Computed values

Si(100)-(2×1), with one OH and one H on each dimer, and every OH on the same side of the row, N atom (in C12H31MoN4; bonded to C and Mo; one of 2 alike) of reacted Mo(NtBu)2(NMe2)2 (turned into C12H31MoN4 (with H from the slab, on O)), coverage 0.42 per nm²
functional: PBEsol ΔSCF on r2SCAN+rVV10 geometries
remark: not checked against measurements; the surface is metastable, as it has a lower form; other products may be lower; less sure, as electrons probably drifted into a level that the hole pulls down
core-level N 1s binding-energy shift (relative to N bonded to C and Mo in gaseous Mo(NtBu)2(NMe2)2): -0.47 eV

wurtzite AlN, ($\mathrm{Si_{Al}}$ + $\mathrm{Si_{Al}}$) complex, charge 0, atom: N with 1 Si at 1.71 Å and 2 Al at 1.86 Å, 1.7 Å from the defect
functional: r2SCAN ΔSCF
remark: such values missed their lab check
N 1s binding energy shift with respect to the pristine bulk: -0.48 eV
initial-state component of the nitrogen 1s XPS chemical shift, referenced to the defect-free host: -0.40 eV
final-state relaxation contribution to the N 1s BE shift from the perfect-lattice value: -0.08 eV

(101) surface of α-cristobalite SiO$_2$ with a single-silanol density of 4.9 nm⁻², N atom (in a molecule with no bond to the surface; bonded to 2 C and Zr; one of 4 alike) of intact adsorbed Zr(NMe2)4, adsorbed at a surface density of 0.61 × 10¹⁴ per cm²
functional: HSE06 ΔSCF on r2SCAN+rVV10 geometries
remark: not checked against measurements; at best metastable, as a reacted form is lower
core-level shift (CLS) of N 1s relative to N with 2 C and one Zr as bonded neighbours in the isolated Zr(NMe2)4 molecule: 0.69 eV

SiO$_2$-on-Si$_3$N$_4$ structure, N atom (bonded to 2 Si at 1.73 to 1.76 Å and 1 P at 1.76 Å; bonded to the added P; 1.9 Å into the amorphous Si3N4 from the interface) at a Si dangling bond (backed by three N) with P in place of the Si (charge 0; 2.1 Å into the amorphous Si3N4 from the interface) in a stack
functional: PBEsol ΔSCF on HSE06 geometries
remark: atoms' shifts narrowly missed their lab check; one small model of the interface
N 1s BE shift (reference: mean peak position inside the amorphous Si$_3$N$_4$, defect absent): 0.42 eV
N 1s ΔBE (initial-state part, ref. mean BE inside a-Si$_3$N$_4$ without the defect): 0.41 eV
screening contribution to the N 1s binding-energy shift with respect to the average inside the a-Si$_3$N$_4$ without the defect: 0.01 eV

slab of Al$_{0.25}$Ga$_{0.75}$N with Si$_3$N$_4$-covered polar faces, N atom (bonded to 2 Si at 1.64 to 1.66 Å with an angle of 152°; 0.0 Å from the defect's centre; 3.5 Å into the amorphous Si3N4 from the interface at the N face (000-1) of Al0.25Ga0.75N) at an N dangling bond (backed by two Si) (charge -1; 3.5 Å into the amorphous Si3N4 from the interface at the N face (000-1) of Al0.25Ga0.75N) in a stack
functional: HSE06 ΔSCF
remark: atoms' shifts narrowly missed their lab check; one small model of the interface; includes this model's interface dipole
N 1s core-level shift relative to the mean binding energy inside defect-free Al$_{0.25}$Ga$_{0.75}$N: -2.22 eV

Ru(0001)-(2×2) with 0.25 ML of O in hcp sites, N atom (bonded to 2 C and Si, and to Ru of the surface; one of 2 alike) of intact adsorbed SiH2(NMe2)2, adsorbed at a surface density of 0.99 × 10¹⁴ per cm²
functional: PBEsol ΔSCF on r2SCAN+rVV10 geometries
remark: not checked against measurements; at best metastable, as a reacted form is lower; a bond of the surface opens
core-level N 1s binding-energy shift (relative to N bonded to 2 C and Si in gaseous SiH2(NMe2)2, after adding the adsorbate-free surface's work function): -0.59 eV

uncovered (110) face of tantalum, N atom (bonded to 5 Ta of the surface) of reacted NF3 (split into N (on Ta) and 3 × F (on Ta)), adsorbed at a surface density of 0.81 × 10¹⁴ per cm²
functional: r2SCAN ΔSCF on r2SCAN+rVV10 geometries
remark: not checked against measurements; other products may be lower
XPS chemical shift of N 1s vs. N bonded to 3 F in NF$_3$(g) (adsorbate-free surface work function added): -12.02 eV
initial-state N 1s binding energy shift (vs. N bound to 3 F in gaseous NF$_3$, work function of the adsorbate-free surface added): -6.79 eV
final-state (FS) term of the N 1s CLS (ref. N bound to 3 F in NF$_3$ gas, adsorbate-free surface WF added): -5.23 eV

(111) surface of iridium with 25% of its fcc hollows occupied by oxygen in a 2×2 superstructure, N atom (bonded to H and 2 C, and to Ir of the surface; donating an H bond to O) of intact adsorbed HNEt2, adsorbed at a surface density of 0.98 × 10¹⁴ per cm²
functional: r2SCAN ΔSCF on r2SCAN+rVV10 geometries
remark: not checked against measurements
core-level N 1s binding-energy shift (relative to N bonded to H and 2 C in gaseous HNEt2, after adding the adsorbate-free surface's work function): 0.56 eV
initial-state part of the N 1s shift (relative to N bonded to H and 2 C in gaseous HNEt2, after adding the adsorbate-free surface's work function): 3.51 eV
final-state (screening) part of the N 1s shift (relative to N bonded to H and 2 C in gaseous HNEt2, after adding the adsorbate-free surface's work function): -2.95 eV

clean (101)-oriented anatase-type TiO$_2$ surface, N atom (bonded to N, and to Ti of the surface) of intact adsorbed N2O, adsorbed at a surface density of 0.86 × 10¹⁴ per cm²
functional: r2SCAN ΔSCF on r2SCAN+rVV10 geometries
remark: not checked against measurements; less sure, as electrons probably drifted into a level that the hole pulls down
N 1s core-level shift with respect to N bound to another N in gaseous N$_2$O: -1.11 eV
N 1s final-state shift with respect to N bound to N in gas-phase N$_2$O: -1.88 eV

(111)Si/Si$_3$N$_4$ structure, N atom (bonded to 1 H at 1.02 Å and 2 Si at 1.71 to 1.76 Å; 2.9 Å from the defect's centre; 5.6 Å into the amorphous Si3N4 from the other interface) at an N vacancy (charge +1; 3.6 Å into the amorphous Si3N4 from the interface) in a stack
functional: PBEsol ΔSCF on HSE06 geometries
remark: atoms' shifts narrowly missed their lab check; one small model of the interface; atoms move off their sites
N 1s BE shift (reference: mean peak position inside the amorphous Si$_3$N$_4$, defect absent): 1.56 eV
N 1s ΔBE (initial-state part, ref. mean BE inside a-Si$_3$N$_4$ without the defect): 1.44 eV
screening contribution to the N 1s binding-energy shift with respect to the average inside the a-Si$_3$N$_4$ without the defect: 0.12 eV

(0001) face of beta-Si$_3$N$_4$ bearing 6.0 OH and 6.0 NH species per square nanometre, N atom (in C8H25N4Zr; bonded to H, 2 C and Zr) of reacted Zr(NMe2)4 (turned into C8H25N4Zr (with H from the slab, on O)), adsorbed at a surface density of 0.67 × 10¹⁴ per cm²
functional: PBEsol ΔSCF on r2SCAN+rVV10 geometries
remark: not checked against measurements; the surface is metastable, as it has a lower form; other products may be lower
core-level shift (CLS) of N 1s relative to N with 2 C and one Zr as bonded neighbours in the isolated Zr(NMe2)4 molecule: 2.86 eV

($\bar{1}$11)-oriented monoclinic ZrO$_2$ after surface hydroxylation (4.5 × 10¹⁴ OH/cm² in bridging sites), N atom (in C7H12NZr; bonded to 2 C and Zr, and to Zr of the surface) of the adsorbed product of the step O-Zr(C5H5)(NMe2)2* → O-ZrH(C5H5)(NMe2)* + MeN=CH2 (earlier: ZrCp(NMe2)3 binds at O-H and loses NMe2 as HNMe2), adsorbed at a surface density of 0.75 × 10¹⁴ per cm²
functional: r2SCAN ΔSCF on r2SCAN+rVV10 geometries
remark: not checked against measurements; the product may have lower forms
N 1s core-level binding-energy shift relative to N bonded to 2 C and Zr in gaseous ZrCp(NMe2)3, averaged over 3 such atoms: -0.22 eV
initial-state part of the N 1s shift (relative to N bonded to 2 C and Zr in gaseous ZrCp(NMe2)3, a mean over 3 such atoms): 0.79 eV
final-state (screening) part of the N 1s shift (relative to N bonded to 2 C and Zr in gaseous ZrCp(NMe2)3, a mean over 3 such atoms): -1.01 eV

hydroxyl-covered m-HfO$_2$($\bar{1}$11) with terminal OH at 2.3/nm², bridging OH at 2.3/nm² and H$_2$O at 2.3/nm², N atom (in C8H24N4Ta; bonded to 2 C and Ta, and to Hf of the surface) of the adsorbed product of the step O-H* + Ta(NMe2)5 → O-Ta(NMe2)4* + HNMe2, adsorbed at a surface density of 0.76 × 10¹⁴ per cm²
functional: r2SCAN ΔSCF on r2SCAN+rVV10 geometries
remark: not checked against measurements; the product may have lower forms
ΔBE(N 1s) referenced to N with 2 C neighbors and one Ta neighbor in gaseous Ta(NMe2)5, 5-atom average: -0.46 eV
initial-state contribution to the N 1s core-level binding-energy shift relative to N bonded to 2 C and Ta in gaseous Ta(NMe2)5, averaged over 5 such atoms: 0.51 eV
final-state effect in the N 1s core-level binding energy shift with respect to N coordinated to 2 C and Ta in gas-phase PDMAT, averaged over 5 such atoms: -0.97 eV

4H-SiC, ($\mathrm{N_{C}}$ + $\mathrm{Ga_{Si}}$) complex, 4H polytype, charge 0, on the Si site with 4 C at 1.89 to 1.90 Å and the C site with 4 Si at 1.88 to 1.90 Å, atom: N with 3 Si at 1.85 Å and 1 Ga at 2.09 Å, part of the defect
functional: HSE06 ΔSCF on r2SCAN geometries
remark: such values missed their lab check
N 1s core-level binding energy shift relative to substitutional N on the C site in charge state +1: -0.95 eV

pristine β-Ga$_2$O$_3$(010), N atom (bonded to 2 C, and to Ga of the surface) of intact adsorbed pyridine, adsorbed at a surface density of 0.73 × 10¹⁴ per cm²
functional: HSE06 ΔSCF on r2SCAN+rVV10 geometries
remark: not checked against measurements; the surface is metastable, as it has a lower form; less sure, as electrons probably drifted into a level that the hole pulls down
N 1s binding energy shift referenced to N bonded to 2 C in gaseous C5H5N: 1.75 eV

wurtzite GaN in P63mc, Al on Ga's site next to Ca on Ga's site, charge -1, atom: N with 1 Al at 1.83 Å, 2 Ga at 1.89 to 1.90 Å and 1 Ca at 2.23 Å, 1.8 Å from the defect
functional: r2SCAN ΔSCF
remark: such values missed their lab check
N 1s binding energy shift with respect to the pristine bulk: -1.41 eV
initial-state component of the nitrogen 1s XPS chemical shift, referenced to the defect-free host: -1.65 eV
final-state relaxation contribution to the N 1s BE shift from the perfect-lattice value: 0.24 eV

TiN(111), with a full layer of NH in the places of the next N, N atom (in C4H13N2Si; bonded to 2 C and Si; accepting an H bond from N; one of 2 alike) of the adsorbed product of the step N-H* + SiH(NMe2)3 → N-SiH(NMe2)2* + HNMe2, coverage 1.08 per nm²
functional: r2SCAN ΔSCF on r2SCAN+rVV10 geometries
remark: not checked against measurements; an idealized termination; the product may have lower forms; the hole is probably overscreened in this small cell
work-function-corrected N 1s BE shift (adsorbate-free surface Φ added) relative to N coordinated to 2 C and one Si in tris(dimethylamino)silane (TDMAS) vapor: -1.75 eV
final-state (screening) part of the N 1s shift (relative to N bonded to 2 C and Si in gaseous SiH(NMe2)3, after adding the adsorbate-free surface's work function): -1.37 eV

uncovered (111) face of copper, N atom (in C6H18N3Sn; bonded to 2 C and Sn, and to Cu of the surface) of reacted Sn(NMe2)4 (split into C6H18N3Sn (on Cu) and C2H6N (on Cu)), adsorbed at a surface density of 0.67 × 10¹⁴ per cm²
functional: r2SCAN ΔSCF on r2SCAN+rVV10 geometries
remark: not checked against measurements; other products may be lower
vacuum-referenced N 1s binding-energy shift (using the adsorbate-free surface work function) relative to N bonded to 2 C and Sn in gaseous Sn(NMe2)4: -0.63 eV
initial-state ΔBE of N 1s (reference: N bonded to 2 C and Sn in Sn(NMe2)4 vapor, work function of the adsorbate-free surface added): 1.72 eV
final-state (screening) part of the N 1s shift (relative to N bonded to 2 C and Sn in gaseous Sn(NMe2)4, after adding the adsorbate-free surface's work function): -2.35 eV

Al2O3 on Al0.25Ga0.75N(0001), N atom (bonded to 2 Ga at 1.87 to 1.98 Å and 2 Al at 1.92 to 1.94 Å; 3.3 Å from the defect's centre; 4.1 Å into the Al0.25Ga0.75N from the interface at the Ga face (0001) of Al0.25Ga0.75N) at an N vacancy (charge +3; 4.0 Å into the Al0.25Ga0.75N from the interface at the Ga face (0001) of Al0.25Ga0.75N) in a stack
functional: PBEsol ΔSCF on HSE06 geometries
remark: atoms' shifts narrowly missed their lab check; one small model of the interface; the glass has partly ordered
N 1s core-level shift relative to the mean binding energy inside defect-free Al$_{0.25}$Ga$_{0.75}$N: 1.19 eV
initial-state component of the N 1s binding-energy shift, referenced to the average peak position inside the pristine Al$_{0.25}$Ga$_{0.75}$N: 1.17 eV
core-hole relaxation part of the N 1s chemical shift with respect to the mean line inside the defect-free Al$_{0.25}$Ga$_{0.75}$N: 0.02 eV

slab of GaN with Si$_3$N$_4$-covered polar faces, N atom (bonded to 1 H at 1.02 Å and 3 Ga at 1.93 to 1.95 Å; bonded to the added H; 0.9 Å into the GaN from the interface at the N face (000-1) of GaN) at interstitial H (charge +1; 0.2 Å into the amorphous Si3N4 from the interface at the N face (000-1) of GaN) in a stack
functional: r2SCAN ΔSCF on HSE06 geometries
remark: atoms' shifts narrowly missed their lab check; one small model of the interface
N 1s core-level shift relative to the mean binding energy inside defect-free GaN: 1.48 eV

bare W(110), N atom (in C12H30MoN4; bonded to C and Mo, and to W of the surface; one of 2 alike) of reacted Mo(NtBu)2(NMe2)2 (split into C10H24MoN3 (on W) and C2H6N (on W)), coverage 0.67 per nm²
functional: PBEsol ΔSCF on r2SCAN+rVV10 geometries
remark: not checked against measurements; other products may be lower
core-level N 1s binding-energy shift (relative to N bonded to C and Mo in gaseous Mo(NtBu)2(NMe2)2, after adding the adsorbate-free surface's work function): -0.20 eV

h-BN in #194, ($\mathrm{H_{i}}$ + $\mathrm{v_{B}}$) complex, at the measured lattice, charge -2, atom: N with 1 H at 1.06 Å and 2 B at 1.40 to 1.41 Å, 1.1 Å from the defect
functional: PBEsol ΔSCF on r2SCAN geometries
remark: such values missed their lab check
N 1s binding energy shift with respect to the pristine bulk: -2.58 eV

amorphous Al2O3 with 7.2 OH per nm², N atom (bonded to 2 C and Zr; one of 3 alike) of intact adsorbed Zr(NEtMe)4, coverage 0.45 per nm²
functional: PBEsol ΔSCF on r2SCAN+rVV10 geometries
remark: not checked against measurements; one small patch, and a learned potential made the glass; the surface is metastable, as it has a lower form; at best metastable, as a reacted form is lower; a bond of the surface opens
shift in nitrogen 1s binding energy from that of nitrogen bonded to 2 C and Zr in gaseous tetrakis(ethylmethylamino)zirconium: 0.27 eV

amorphous InGaZnO$_4$ with 6.9 OH groups/nm², N atom (in C2H7GaNO; bonded to 2 C and Ga, and to Ga of the surface) of the adsorbed product of the step O-Ga(NMe2)2* + H2O → O-Ga(NMe2)(OH)* + HNMe2 (earlier: Ga(NMe2)3 monomer binds at O-H and loses NMe2 as HNMe2), adsorbed at a surface density of 0.86 × 10¹⁴ per cm²
functional: PBEsol ΔSCF on r2SCAN+rVV10 geometries
remark: not checked against measurements; one small patch, and a learned potential made the glass; the surface is metastable, as it has a lower form; the product may have lower forms
core-level N 1s binding-energy shift (relative to N bonded to 2 C and Ga in gaseous Ga(NMe2)3): 0.43 eV